Calculated properties

With LDA, we obtain for Ba1 Hf1 O6 Sr1 Zr1 (I4̄) (remark: doubtful: it includes the strain energy of another functional's geometry) an energy relative to the composition-weighted average of BaSrHf₂O₆ and BaSrZr₂O₆ in their I4̄2m forms of 0.011 meV/atom.